Simulation summary

At the DFT-HSE06 level, a pair made of Ba incorporated on the Hf sublattice and Cu in an interstitial position in monoclinic HfO₂ (charge +1, spin 1, about C1 symmetry, nucleus: O with 1 O at 2.04 Å and 4 Hf at 2.14 to 2.75 Å, 4.88 Å from the atom with the most spin) shows a ¹⁷O hyperfine coupling (A_xx + A_yy + A_zz)/3 of -41.3 MHz, a ¹⁷O anisotropic hfi parameter (A∥ − a)/2 of -42.7 MHz, an eQV_zz/h at the ¹⁷O nucleus of -7.20 MHz, an asymmetry parameter of the electric-field-gradient (EFG) tensor of 0.07, a net spin within the atom's Voronoi cell of 0.513 electrons and a spin-up minus spin-down s occupation in the atom's PAW sphere of 0.013 electrons.
According to DFT-HSE06, F on O's site next to Hf on Al's site in α-Al2O3 [R-3c] (charge +1, spin 1/2, about C1 symmetry, nucleus: O with 3 Al at 1.81 to 1.96 Å and 1 Hf at 2.12 Å, 2.12 Å from the atom with the most spin) has a ¹⁷O hyperfine coupling (A_xx + A_yy + A_zz)/3 of -24.5 MHz, a ¹⁷O anisotropic hfi parameter (A∥ − a)/2 of -8.06 MHz, an eQV_zz/h at the ¹⁷O nucleus of 2.37 MHz, an asymmetry parameter of the electric-field-gradient (EFG) tensor of 0.10, a net spin within the atom's Voronoi cell of 0.072 electrons and a spin-up minus spin-down s occupation in the atom's PAW sphere of 0.003 electrons.